Formula; Space group; System; Functional; Remark; Result
rhombohedral PdNi3Se6; R3; neutral Pd_Ni defect (site 3 of 3), 30 atoms/cell; r²SCAN; -; "mean outward shift of the defect site's first shell of neighbours 0.098 Å; largest shift of a host atom 0.103 Å"
tetragonal Ca4Ir; I41/amd; Ni_Ir defect, 1-in-6 replacement; HSE; -; density of states within about 0.4 eV of the Fermi level 0.512 states/eV per atom
Po2Bi2Se; R-3m; neutral Se-on-Bi antisite, 35-atom cell, from the pure elements; r²SCAN+D4; doubtful: it includes the strain energy of another functional's geometry; formation energy 1.5 eV
NbFeSe2; P21/c; -; GAM; -; theoretical band gap 0.0 eV
tetragonal Ta5VNi2; P-4m2; -; r²SCAN; -; volume 16 Å³ per atom
LiFeSn2O6; R3; -; LDA+U; -; magnetic moment 0.5 μB per atom
tetragonal MgTi2CrIr2Al2; P-4m2; Au_Ir defect (14-fold site), 1-in-8 replacement; r²SCAN; -; largest spin moment on one atom 3.130 μB
Ni2AuSn2; P3m1; (11-20) surface, 6.4 Å film; GGA-PBEsol; -; surface energy 1.1 J/m²
SbBO3; P-1; sheet, 1 layer; rVV10; -; electron affinity 2.7 eV
monoclinic ordered Ta1.75Nb0.25C; Pm; -; PET-OMat-S (machine-learned potential); -; bulk modulus 243 GPa
HfZrSe3Te; P-3m1; neutral Hf vacancy, 36-atom cell, from the pure elements; rev-vdW-DF2; doubtful: it includes the strain energy of another functional's geometry; formation energy 7.0 eV
Pd2Au3In8; Cmmm; (100) surface, 9.2 Å film; HSE; doubtful: it includes the strain energy of another functional's geometry; surface energy 0.6 J/m²